DFT results

SrCu2O2 (I41/amd), biaxially strained by +1% in the (001) plane by GGA-PBE => V/N 15 A^3/atom